Computed values

At the LAK on r2SCAN geometries level, BP (F-43m) with Te on 6.25% of the P sites (2.7×10²¹ cm⁻³) (periodic array of neutral dopants, at the undoped r2SCAN lattice, no spin-orbit coupling) (remark: the same calculation in HSE06 missed its lab check) shows a Fermi level above the valence band edge of 2.123 eV, an optical effective mass of the electrons of 0.452 m_e and a unscreened plasma energy of 2.86 eV.